Simulation summary

Calculations on gaseous AsS2 (name: arsenic disulfide) with PBE0-D3(BJ)//ωB97X-D3(BJ) (remark: not checked against measurements) yield a vertical ionization energy of 9.28 eV, an adiabatic ionization energy (the cation is rearranged) of 7.94 eV, a vertical electron affinity of 2.86 eV, an adiabatic electron affinity of 3.21 eV and an anion vertical detachment energy of 3.36 eV.
Calculations on gaseous Mo(OH)3⁺ (triplet, cation of: trihydroxomolybdenum) with r²SCAN-D4//ωB97X-D3(BJ) (remark: a ground state's spin is unsure) yield an electronic energy of the singlet relative to the triplet of 0.28 eV.
With a mean-field microkinetic model on RPBE//rev-vdW-DF2 (worse than guessing on published processes), we obtain for thermal ALD of Ru on Ru(0001) from Ru(tmm)(CO)3, then O2, then H2 (doses: 10 Pa for 2 s then 100 Pa for 10 s then 100 Pa for 10 s, with 5 s purges, tmm: trimethylenemethane) (remark: this model missed its lab check; the model has no sink for the precursor's carbon, so any that stays limits growth; no sign that the precursor is stable) a highest temperature of the ALD window (scanned from 50 to 400 °C) of 350 °C.
With r²SCAN+rVV10, we obtain for 2L α-In$_{2}$Se$_{3}$ (tetrahedral sides outward, AbBcA/BaCcB → AbBcA/CbAaC sliding) (in-plane lattice strained -2% along both axes, site letters run upward, cations lowercase and anions uppercase) (remark: not checked against measurements; a layer's own planes slip at some shifts, so it may keep its form only by symmetry; a change to the β form may be easier than sliding) a sliding barrier of 18.98 meV per unit cell and a sliding barrier per area of 1.407 meV/Å².
With r2SCAN, we obtain for an In atom (neighbours O at 2.11, 2.13, 2.15 and 2.21 Å; nearest metal Zn at 2.98 Å; 2.12 Å from the defect) at an O vacancy (charge +1; the missing O was bonded to 3 In; nearest metals In at 1.9 Å, In at 2.1 Å, In at 2.7 Å, Zn at 3.2 Å and In at 3.6 Å) in amorphous InGaZnO_x (In/Ga/Zn molar ratio 3/1/1) (remark: not checked against measurements; a learned potential made the glass; this method's Ga and In couplings were 30 to 70% too small in two measured radicals; the isotropic part lacks core polarization; this form is never the stable one in HSE06) an isotropic ¹¹⁵In hyperfine coupling of 1516 MHz, a principal ¹¹⁵In hyperfine value (smallest in size) of 1441 MHz, a principal ¹¹⁵In hyperfine value (middle in size) of 1443 MHz and a principal ¹¹⁵In hyperfine value (largest in size) of 1662 MHz.
With r²SCAN-D4//ωB97X-D3(BJ), we obtain for the gas-phase formation of SiHCl(CH$_{3}$)$_{2}$ and CH$_{4}$ from SiH(CH$_{3}$)$_{3}$ and HCl by protonolysis (remark: the same calculation in ωB97M-V missed its lab check on activation energies) an activation enthalpy at 298 K (from separated reactants, singlet path) of 130.1 kJ/mol.
With rev-vdW-DF2, we obtain for Ni substituting for one Nb atom at a depth of 1.2 Å in Si-terminated NbSi$_{2}$(10$\bar{1}$2) (remark: this method missed its lab check on pure metals) a substitution energy (Ni taken from ferromagnetic solid Ni, Nb returned to solid Nb) of 0.91 eV and a segregation energy (from the like site 4.1 Å deep, negative if this site is favored) of -1.45 eV.
Calculations on a $\mathrm{S_{As}}$ center in InAs (indium(III) arsenide) (charge state +1, free-carrier scattering neglected) with PBEsol (partly with r²SCAN force constants) + T-matrix and Boltzmann transport (remark: the same calculation in r2SCAN missed its lab check on dopants that give free carriers; the defect's scattering is probably a little low; the host's gap nearly or wholly closes in this functional) yield a threshold defect concentration (lowering the lattice thermal conductivity at 300 K by 10%) of 5.3e+19 cm⁻³.
With optB88-vdW//PBE0-D3(BJ), we obtain for the gas-phase reaction Sc(Me-amd)3 → Sc(CH3NC(CH2)NCH3)(Me-amd) + HMe-amd (HMe-amd: N,N'-dimethylacetamidine, Me-amd: N,N'-dimethylacetamidinate) (remark: not checked against measurements) a reaction enthalpy at 298 K of 261.5 kJ/mol.
With B2GP-PLYP-D3(BJ)//ωB97X-D3(BJ), we obtain for gaseous BH3(thf) (name: trihydrido(tetrahydrofuran)boron) (remark: not checked against measurements; the ion is at best metastable) an anion vertical detachment energy (the anion is in loosely held pieces) of 0.23 eV.
With r²SCAN + T-matrix and Boltzmann transport, we obtain for S on N's site in wurtzite GaN (P63mc) (charge +1, no free-carrier scattering, 1e20 defects/cm³, 300 K, relaxation-time approximation) (remark: this method missed its lab check on dopants that give free carriers; the defect's scattering is probably a little low) a phonon frequency (below which 50% of the heat is carried) of 2.4 THz and a phonon mean free path (below which 50% of the heat is carried) of 740 nm.
With ωB97M-V//ωB97X-D3(BJ), we obtain for the gas-phase dissociative ionization e⁻ + Rh(C5Me5)(CO) → Rh(CO) + C5Me5⁺ + 2 e⁻ (remark: not checked against measurements; a ground state's spin is unsure) a thermochemical threshold energy at 0 K of 9.61 eV.
With B2GP-PLYP-D3(BJ)//ωB97X-D3(BJ), we obtain for the gas-phase dissociation Ru(CO)3(CNMe) → Ru(CO)2(CNMe) + CO (CNMe: methyl isocyanide) (remark: not checked against measurements) a bond dissociation energy at 0 K of 1.87 eV.
Calculations on a $\mathrm{O_{i}}$ center in cubic Au (gold) (Fm$\bar{3}$m, no. 225) with RPBE + defect scattering theory yield a residual resistivity in the dilute limit of 6.45 μΩ cm per at.%.
Calculations on the isolated neutral Ru–Lu diatomic system (lowest electronic state found, relative to the separated-atom limit) with scalar-relativistic r²SCAN (remark: not checked against measurements) yield an interaction energy (0.8 Å apart) of 595.8 eV, an interaction energy (0.9 Å apart) of 347.2 eV, an interaction energy (1 Å apart) of 204.0 eV, an interaction energy (1.1 Å apart) of 120.8 eV, an interaction energy (1.2 Å apart) of 71.32 eV and an interaction energy (1.3 Å apart) of 41.20 eV.
With TASK on r²SCAN geometries, we obtain for 3C-SiC:B (F-43m, [B] = 3.0×10²¹ cm⁻³, 6.25% of C sites) (neutral dopants on a regular lattice, r2SCAN cell of the dopant-free crystal, SOC off) (remark: the same calculation in HSE06 missed its lab check) a calculated change in the band gap on doping (between the host-like band edges) of -0.357 eV.